At the PBE0-D3(BJ) on a saddle from the learned potential OrbMol-v2 level, the ligand exchange Mo(N(CH$_3$)$_2$)4 + SiH$_2$I$_2$ → Mo(N(CH$_3$)$_2$)3I + SiH$_2$IN(CH$_3$)$_2$ in the gas phase (remark: not checked against measurements; DFT didn't confirm this saddle) shows an E$_{el}$(TS) − E$_{el}$(separated reactants) for singlet step 1 of 2 of -9.4 kJ/mol.
According to r²SCAN-D4 on a saddle from the learned potential OrbMol-v2, the gas-phase ligand exchange Ir(EtCp)(CO)2 + AlH3 → IrH(CO)2 + AlH2(EtCp) (remark: not checked against measurements; DFT didn't confirm this saddle) has an E$_{el}$(TS) − E$_{el}$(separated reactants) for singlet step 2 of 2 of -66.8 kJ/mol.